Cu₄AuPO₄ (space group P1̄, no. 2) | r2SCAN+rVV10 | cell volume per atom: 12 Å³/atom
ZrV₃O₉ (space group Cc, no. 9) | r2SCAN+U (remark: the magnetic order is undecided) | magnetic moment per atom: 0.1 μB/atom
Zn₂AlO₂(AsO₄) (space group P2₁/m, no. 11) | r2SCAN+rVV10 | D_calc: 5.39 g/cm³ | decomposition energy ΔEd (compound minus competing phases): 110 meV atom⁻¹ | cohesive energy Ec: 4.67 eV/atom
Nb2Si (space group I4/mcm) | r2SCAN | D_calc: 7.27 g/cm³ | cohesive energy Ec: 6.47 eV/atom | total density of states (TDOS) at EF: 0.596 per eV per atom